Calculations on H5As2PO10 (space group P-1) with rev-vdW-DF2 (remark: doubtful) yield a hole eff. mass (directional harmonic avg.) of 4.474 m0. With DFT-LDA, we obtain for Na3Ta2SbO9 (space group P-3m1) (remark: doubtful) a hole eff. mass (directional harmonic avg.) of 1.473 m0. With GGA-PBEsol, we obtain for Pb3SSeTe (space group I4mm) (remark: doubtful: the gap is so narrow that the bands may be inverted) a hole eff. mass (directional harmonic avg.) of 0.146 m0. With rev-vdW-DF2, we obtain for a two-dimensional crystal of 2H-tungsten telluride (number of layers: 1) a hole eff. mass (directional harmonic avg.) of 0.417 m0. With GGA-PBEsol, we obtain for ZnHfO3 (space group R3c) a hole eff. mass (directional harmonic avg.) of 2.697 m0. Calculations on Li2NbBiO6 (space group R-3) with GGA-PBEsol yield a hole eff. mass (directional harmonic avg.) of 2.092 m0, a Voigt–Reuss–Hill shear modulus of 77.18 GPa, an E_VRH of 192.7 GPa, an elastic stiffness coefficient c11 of 227.9 GPa and an elastic stiffness coefficient c12 of 56.42 GPa. Calculations on ordered GeSe0.5S1.5 (space group Cm) with PBE+D3(BJ) yield a hole eff. mass (directional harmonic avg.) of 1.547 m0 and an energy relative to the composition-weighted average of GeSe2 and GeS2 in their Ibam forms of 3.090 meV atom⁻¹. Calculations on ordered Sn0.75Ge0.25O (space group I4mm) with rev-vdW-DF2 (remark: doubtful) yield a hole eff. mass (directional harmonic avg.) of 1.618 m0.